1. rhombohedral Ge₆C (R3m): HSE12s density of states within about 0.4 eV of the Fermi energy 0.057 states/eV per atom